Simulation summary

MoCo2B4 (molybdenum cobalt boride) (Immm), single-crystalline, (010) top surface, in-plane current with I ⟂ [100], specularity parameter p = 0 at all surfaces by r2SCAN + a Boltzmann size-effect model (remark: not checked against measurements; its bulk resistivity comes from a calculation that missed its lab check) => film resistivity ρ at t = 5 nm, T = 295 K 40.2 micro-ohm cm, film resistivity ρ at t = 10 nm, T = 295 K 28.2 micro-ohm cm, film resistivity ρ at t = 20 nm, T = 295 K 21.7 micro-ohm cm
Ni3Sn4 intermetallic (C2/m), single-crystalline, (111) top surface, in-plane current with I ⟂ [1-10], specularity parameter p = 0 at all surfaces by r2SCAN + a Boltzmann size-effect model (remark: not checked against measurements; its bulk resistivity comes from a calculation that missed its lab check) => film resistivity ρ at t = 5 nm, T = 295 K 28.8 micro-ohm cm, film resistivity ρ at t = 10 nm, T = 295 K 20.4 micro-ohm cm, film resistivity ρ at t = 20 nm, T = 295 K 16.0 micro-ohm cm